Simulation summary

DFT-PBEsol gives Sr2Ba3CdPb2Te8 (space group C2/m) (remark: doubtful: the cell and its end members may not have kept one structure) a ΔH_mix relative to SrBa2PbTe4 (P2/m) and SrCd2PbTe4 (P2/m) of 39.23 meV/atom.
r²SCAN+rVV10 predicts that SrBaCdPbTe4 (space group P-1) (remark: doubtful: it includes the strain energy of another functional's geometry) has a ΔH_mix relative to SrBa2PbTe4 (P2/m) and SrCd2PbTe4 (P2/m) of 57.49 meV/atom.